crystal; space group; case; theory; result
C₂H₆Hg; P2₁/c; -; r²SCAN+rVV10; formation energy from the elements -0.05 eV/atom
Au2Ge3; P63/mmc; -; r2SCAN; electronic density of states near the Fermi level (within about 0.2 eV) 0.406 states/eV per atom
ordered Zr₀.₅Ti₀.₅PtSi; P-4m2; -; HSE06; "elastic stiffness constant C33 254.1 GPa; elastic stiffness constant C44 92.49 GPa; ν (Hill average) 0.309; vL (polycrystal) 5.544 km/s; transverse acoustic velocity vT in polycrystalline form 2.913 km/s; ΘD (elastic) 372.1 K"
SrCu₂O₃; Cmmm; +1.2% shear strain between [001] and [010]; PBEsol; "electronic density of states near the Fermi level (within about 0.2 eV) 0.312 states/eV per atom; total energy per atom referenced to zero strain 0.109 meV/atom; shearing stress 0.224 GPa"